At the DFT (r2SCAN) level, Cs<sub>4</sub>Na<sub>2</sub>SbP in P-6m2, no. 187 (remark: doubtful) shows a hole mass (harmonic mean over directions) of 2.688 m_e.